DFT results

* clean NiSi(010) surface (indexed in Pnma with b as the shortest axis), surface Si atom (bonded to 4 Ni, and to O of the adsorbate; 0.1 Å above the adsorbate-free surface's top heavy atom) beside intact adsorbed W(CO)6, surface coverage 0.89 nm⁻²: r2SCAN+rVV10 (remark: the thin slab distorts; the surface is metastable, as it has a lower form; a bond of the surface opens) distance from Si to its nearest bonded Ni neighbour 2.24 Å, longest Si–Ni bond length 2.36 Å, bond length between surface Si and adsorbate O 1.81 Å